First-principles data

transition-state theory on optB88-vdW//r2SCAN+rVV10 run on bare tungsten(110), reaction [C7H5O]* + MoCl5 → Cl* + [C7H5O]MoCl4* at a full inhibitor layer of benzaldehyde (bound by benzaldehyde → C7H5O* + ½ H2; 2.0 per nm²), A = 1.48 nm², P = 10 Pa (remark: not checked against measurements; with estimated vibrations) finished: Arrhenius activation energy of the reaction from the adsorbed state (400 °C) = 1.08 eV, log10 of the rate constant of the reaction from the adsorbed state in s⁻¹ (400 °C) = 5.1, log10 of the reverse rate constant in s⁻¹ (400 °C) = 4.1, log10 of the forward rate per site in s⁻¹, ignoring the reverse reaction (400 °C) = 3.9
scalar-relativistic Hartree-Fock run on isolated neutral As–Nb diatomic system, spin treatment: unrestricted, state: lowest found (remark: unlike r2SCAN's) finished: net number of unpaired spins (0.3 Å apart) = 0.00, net number of unpaired spins (1.2 Å apart) = 4, net number of unpaired spins (1.6 Å apart) = 4
LAK on r2SCAN geometries run on SiGe (space group F-43m) doped with 7.3×10²⁰ cm⁻³ C occupying 3.12% of the Ge sublattice, ordered alloy phase, periodic dopants in the neutral charge state, undoped r2SCAN lattice vectors, spin-orbit effects omitted (remark: not checked against measurements) finished: band velocity relative to the undoped band's (corrected for the array's band folding, conduction band, at the level that one electron per dopant would reach) = 0.93, spectral weight kept by the unfolded band (conduction band, at the level that one electron per dopant would reach) = 74 %, share of the band on C (conduction band, at the level that one electron per dopant would reach) = 3.4 %, share of the band on the replaced atom before doping (conduction band, at the level that one electron per dopant would reach) = 1.7 %
B3LYP-D4/C-PCM run on the third intermediate in the aqueous cleavage of the Si-N bond of Si(NHSiH3)(NH2)2-NHSiH3 (a cluster model of silicon nitride) by water (helped by H3PO4), 3 further explicit waters, etchant at 1 mol/L, associative path; at this point: adduct finished: Si-N distance (bond to the leaving group) = 1.758 Å, Si-O distance (new bond) = 1.652 Å, angle between the new bond and the bond to the leaving group = 117 degrees
PBE0-D3(BJ) run on gaseous HfCl(NH2)3 finished: Hf-Cl distance (centre to ligand) = 2.369 Å, Hf-N distance (centre to ligand) = 2.012 Å, intrinsic atomic orbital charge on the central Hf = 1.43 e, Bader charge on the central Hf = 2.50 e
HSE06 run on 3C-SiC (F-43m), vacancy of C next to a vacancy of Si, 3C polytype, charge +1, spin 3/2, about C3v symmetry, nucleus: Si with 4 C at 1.88 to 1.89 Å, 4.61 Å from the atom with the most spin, mean of 6 alike (remark: a state with opposed spins is lower; not HSE06's ground state; the isotropic part lacks core polarization) finished: isotropic ²⁹Si hyperfine coupling a = -2.09 MHz, axial ²⁹Si hyperfine coupling b (A∥ = a + 2b) = -0.44 MHz
transition-state theory on r2SCAN+rVV10 run on bare molybdenum(110), MoCl5 adsorbed on a full inhibitor layer of trimethylamine (bound by NMe3 → C3H8N* + ½ H2; 3.3 per nm²), less one molecule per cell,, A = 1.54 nm², P = 10 Pa (remark: not checked against measurements; with estimated vibrations) finished: log10 of the equilibrium fractional coverage by the intact molecule, ignoring reactions (400 °C) = 0.0
optB88-vdW//r2SCAN+rVV10 run on a-SiO2 (4.1 OH/nm²), reaction O-H* + Hf(NEtMe)4 → O-Hf(NEtMe)3* + HNEtMe (Hf(NEtMe)4 = tetrakis(ethylmethylamido)hafnium) at a full inhibitor layer of butylphosphonic acid (bound by BuPO3H2 + OH* → PC4H10O3* + H2O; 3.4 per nm²), less one molecule per cell,, 1.45 nm² surface unit cell (remark: not checked against measurements; an unconfirmed saddle; one patch of a glass that a learned potential made; the slab has a lower form) finished: transition-state energy (relative to the separated reactants) = -1.29 eV, activation barrier (from the adsorbed state) = 0.82 eV
r2SCAN+rVV10 run on one Sb atom on a free-standing 1H-MoTe2 sheet with an O impurity on one Te site of the upper surface, at the transition state for crossing the sheet finished: deformation energy of the sheet = 4.78 eV
r2SCAN+rVV10 run on clean (10-10) surface of AlN following HCl adsorption to a coverage of 3.2 molecules/nm², surface unit cell of 0.93 nm² finished: number of broken back bonds in the cell = 0.0
r2SCAN run on Ir (Fm-3m), under [221] uniaxial tensile stress (remark: past the first instability in r2SCAN) finished: strain energy (at 7.5% tensile strain) = 123.4 meV/atom, strain energy (at 8.8% tensile strain) = 159.4 meV/atom, strain energy (at 10% tensile strain) = 196.6 meV/atom, strain energy (at 11.2% tensile strain) = 233.7 meV/atom, strain energy (at 12.5% tensile strain) = 268.9 meV/atom
DD-r2SCAN run on diamond cubic Si, hafnium interstitial, total magnetic moment 3 μB for q = +1 and 2 μB for q = 0 (remark: the spin is unsure) finished: transition level above valence band (+1/0) = 0.85 eV, transition level below conduction band (+1/0) = 0.30 eV [expt.: Si (Fd-3m): defect level below the conduction band = 0.4 eV (single crystal, for Hf, donor, interstitial, DLTS)]
transition-state theory on RPBE with PBEsol's prefactor run on a single Mo adatom on Ru(0001) with Ga in a quarter of its top layer (remark: not checked against measurements; the added element's arrangement is assumed) finished: rate per path of hopping in the easiest direction (25 °C) = 6.7e-08 s⁻¹, rate per path of hopping in the easiest direction (100 °C) = 0.00061 s⁻¹, rate per path of hopping in the easiest direction (250 °C) = 20 s⁻¹, rate per path of hopping in the easiest direction (400 °C) = 6200 s⁻¹
r2SCAN molecular dynamics run on Al2O3, recoiling Al atom, corundum phase, 190 atoms, 0 K, recoil atom 6-fold coordinated by O, initial velocity at ≈3° to [0001] and 46° to the vector toward a coordinating atom, along a line passing 0.1 Å from the Al atom 2.6 Å in front (remark: this method missed its lab check in oxides; an atom ends near the limit at which its site counts as vacant) finished: threshold displacement energy (for a Frenkel pair, not necessarily of the struck atom) = 44.8 eV
r2SCAN with HSE06 band edges run on YAG (Y3Al5O12) (Ia-3d), substitutional tungsten on the yttrium site, best-case growth conditions for incorporation, μ_W = 0 eV and μ_Y = -5.2 eV with the elemental standard states as zero (remark: not checked against measurements) finished: formation energy with Fermi level at valence band top (charge +2) = -4.44 eV, formation energy with Fermi level at valence band top (charge +1) = -1.49 eV, formation energy with Fermi level at valence band top (charge 0) = 3.19 eV, formation energy with Fermi level at valence band top (charge -1) = 9.08 eV, formation energy with Fermi level in mid gap = 1.64 eV
rev-vdW-DF2 run on the reaction CH* → C* + H* on Si/Ti-terminated C54-TiSi2(131) (axes a < b < c) (remark: this method missed its lab check) finished: activation barrier from the adsorbed reactant = 1.53 eV
r2SCAN run on H interstitial defect in amorphous InGaZnO4, cooling rate = 270 K/ps, independent structural model 3 with 168 atoms (remark: a learned potential made the glass; the activation energy is too high, to judge by measurements) finished: long-range migration barrier from the deepest site (charge +1) = 1.58 eV
r2SCAN+rVV10 run on organosilicate glass (SiCOH) with two methyl groups to three Si (modelled as Si27C18O45H54), reaction Si-O + H2O → Si-OH + H-O of one molecule with one Si-O bond, at one 1.63 Å bond picked for a low transition state, with the attacked Si bonded to 4 O, and the leaving O to 2 Si at an angle of 126° to the bond (remark: barely checked against measurements; the glass is a bond-switching model; probably about 0.2 eV too low, to judge by coupled cluster on molecules) finished: transition-state energy (relative to the free gas and the empty glass) = 0.83 eV, activation barrier (from the molecule's lowest state beside the bond) = 1.31 eV
ωB97X-D3(BJ) run on gaseous LaF2, name: lanthanum difluoride finished: Hirshfeld charge on the La atom = 0.76 e, Hirshfeld charge on each F atom = -0.38 e, Hirshfeld spin population on the La atom = 0.99, Hirshfeld spin population on each F atom = 0.01
RPBE//rev-vdW-DF2 run on cyclo[CH2CH2CHCHCH]* decomposition to adsorbed cyclopentadiene and adsorbed atomic hydrogen on Si-terminated NbSi2(10-12) (remark: the surface itself rearranges; the barrier may be far too high, as the path may not begin at the reactant's lowest pose) finished: activation barrier from the adsorbed reactant = 1.51 eV
rev-vdW-DF2 on r2SCAN+rVV10 geometries run on amorphous BN with sp² bonding, one N2 molecule, at the bottleneck of one simulation cell, in a ring of 9 B and 9 N, centered 2.13 Å from the nearest atom of the unperturbed glass, shortest N–N contact 2.48 Å (remark: not checked against measurements; the glass is a bond-switching model; for the intact gas, which may also react with the glass) finished: barrier to permeation (highest point of the easiest path through the glass, relative to the free gas) = 1.20 eV, barrier to diffusion (highest point of the easiest path through the glass, relative to the lowest site) = 1.28 eV
r2SCAN run on SiGe (F-43m) with B on 3.7% of the Si sites (8.7×10²⁰ cm⁻³), ordered alloy, periodic array of neutral dopants, at the undoped r2SCAN lattice, no spin-orbit coupling (remark: the same calculation in HSE06 missed its lab check) finished: optical effective mass of the holes = 0.325 m_e, unscreened plasma energy = 1.92 eV
PBEsol run on the bcc Mo(110) / fcc Rh(111) junction, listed from the bottom up, matched at 9:11 surface cells, strained by up to 2.2%, each crystal's close-packed rows turned from the last one's by 5° (remark: the same calculation in r2SCAN missed its lab check; an idealized interface) finished: work of adhesion (between the lower Mo and the upper Rh) = 5.41 J/m²
ωB97M-V//ωB97X-D3(BJ) run on the gas-phase ion-pair formation e⁻ + Ru(C4H6) → Ru⁻ + 1,3-C4H6⁺ + e⁻, ligand: butadiene (remark: not checked against measurements; unsure, as CCSD(T) disagrees; an atom's spin-orbit lowering may be too small) finished: thermochemical threshold energy at 0 K = 10.12 eV
ωB97M(2) with measured sublimation enthalpies and rev-vdW-DF2's formation energy of the solid run on reaction [RuCl2(CO)3]2(g) + 10 SiH3Cl(g) → Ru2Si3(s) + 7 SiCl2(g) + 6 CO(g) + 15 H2(g) (remark: the same calculation in ωB97M-V missed its lab check) finished: reaction enthalpy at 298 K = 8.67 eV
r2SCAN-D4//ωB97X-D3(BJ) run on the gas-phase dissociative electron attachment e⁻ + Hf(CH2SiMe3)Cl3 → Hf(CH2SiMe3)Cl2 + Cl⁻ (remark: not checked against measurements) finished: thermochemical threshold energy at 0 K = 1.83 eV
r2SCAN+rVV10 run on perovskite BaTiO3 with 1 Al for Ti and 1 Ta for Ti in 8 formula units, lowest arrangement found, stress-free, space group Cm (remark: not checked against measurements) finished: effective coordination number of Ti = 5.4, largest displacement of Ti from its ideal site = 0.17 Å, mean bond length of Ta = 1.996 Å, shortest bond of Ta = 1.984 Å, effective coordination number of Ta = 6, largest displacement of Ta from its ideal site = 0.04 Å
r2SCAN run on amorphous Ga2O3, O vacancy holding one H (charge 0; as H on metal; the missing O was bonded to 4 Ga; nearest metals Ga at 1.6 Å, Ga at 2.0 Å, Ga at 2.2 Å, Ga at 2.2 Å and Ga at 3.3 Å) (remark: not checked against measurements; a learned potential made the glass; it may ionize in a larger cell; this form is never the stable one in HSE06) finished: standard deviation of the whole ESR pattern from In, Ga and H hyperfine splittings = 88.4 mT, standard deviation of the whole ESR pattern from In, Ga and H hyperfine splittings (without the nucleus that adds most) = 41.0 mT, participation ratio of the spin (as a share of a cell of about 180 atoms) = 0.047
B2GP-PLYP-D3(BJ)//ωB97X-D3(BJ) run on the gas-phase ion-pair formation e⁻ + Mg(NH2)(NEt2) → Mg(NH2)⁻ + NEt2⁺ (rearranged) + e⁻ (remark: not checked against measurements) finished: thermochemical threshold energy at 0 K = 7.15 eV
r2SCAN-D4//ωB97X-D3(BJ) run on gas-phase dissociative ionization e⁻ + Se(iPr)Cl → SeCl + iPr⁺ + 2 e⁻ (remark: not checked against measurements) finished: thermochemical threshold energy at 0 K = 9.74 eV
r2SCAN+rVV10//rev-vdW-DF2 run on SiO* dissociation to O* and Si* on the Al/Ni-terminated NiAl(110) surface (remark: the same calculation in rev-vdW-DF2 missed its lab check) finished: activation barrier from the adsorbed reactant = 0.58 eV, energy of the transition state relative to the gas-phase reactant = -2.04 eV
transition-state theory on r2SCAN+rVV10 run on ZrSiO4 in non-crystalline form, reaction Si-O + H2O → Si-OH + H-O of one molecule with one Si-O bond, for cleavage of one typical Si–O bond of length 1.64 Å, Si center bound to 4 O, departing O bound to 1 Si and 2 Zr, angles at O of 113° and 132° to the bond (remark: not checked against measurements; a learned potential made the glass; other bonds change too; the highest of 3 saddles; the H passes by way of another atom; includes the molecule's move from another atom, where it may react more easily; a higher saddle may lie on the way; no tunnelling or back reaction) finished: log10 of the prefactor in s⁻¹ (including the zero-point term, 25 °C) = 14.1, log10 of the prefactor in s⁻¹ (including the zero-point term, 400 °C) = 13.4, log10 of the prefactor in s⁻¹ (including the zero-point term, 900 °C) = 13.2